Calculations on Ti on Ga's site next to a vacancy of Ga in beta-Ga2O3 (C2/m) (charge +1, spin 1/2, on the Ga site with 4 O at a mean 1.84 Å and the Ga site with 4 O at a mean 1.84 Å, about C2 symmetry) with HSE06 hybrid DFT (remark: the ground state is unsure; may be spin-contaminated) yield a net unpaired spin on all gallium atoms combined of -0.01 electrons, a net unpaired spin on all oxygen atoms combined of 0.98 electrons and a net unpaired spin on all titanium atoms combined of 0.03 electrons.
Calculations on the gallium–nitrogen complex (Ga_Mg–N_O) in rock salt MgO (spin-1/2 center with charge +1 and roughly C_2v symmetry) with HSE06 hybrid DFT yield a net unpaired spin on all gallium atoms combined of -0.01 electrons, a net unpaired spin on all magnesium atoms combined of 0.06 electrons, a net unpaired spin on all nitrogen atoms combined of 0.79 electrons and a net unpaired spin on all oxygen atoms combined of 0.16 electrons.
Calculations on the lithium–sulfur complex (Li_Ga–S_N) in wurtzite GaN (spin-1/2 center with charge 0, near-Cs symmetry) with DD-PBE0 on HSE06 geometries yield a net unpaired spin on all gallium atoms combined of -0.01 electrons, a net unpaired spin on all lithium atoms combined of 0.03 electrons, a net unpaired spin on all nitrogen atoms combined of 0.95 electrons and a net unpaired spin on all sulfur atoms combined of 0.03 electrons.